the reaction MoO2I2* → MoOI2* + O* on Mo(321) precovered with 5.4 Al per nm², 1.11 nm² cell
functional: harmonic transition-state theory on RPBE//rev-vdW-DF2
remark: may be too fast, as any rise to the separated fragments isn't counted
log10 of the reactive sticking probability at 300 °C: 0.0

HCOOH* → CHOH* + O* on Rh(111) precovered with 1.3 hfac nm⁻², 1.57 nm² cell, hfac: hexafluoroacetylacetonate
functional: harmonic transition-state theory on r2SCAN+rVV10//rev-vdW-DF2
remark: the same calculation in rev-vdW-DF2 missed its lab check on clean surfaces' barriers; the barrier may be too high, as the path starts above the reactants' lowest state; any barrier to entering the layer is left out; the slab's lower magnetic state isn't used
log₁₀ of the reaction probability per gas-surface collision at 300 °C, without blocking by the layer: -4.4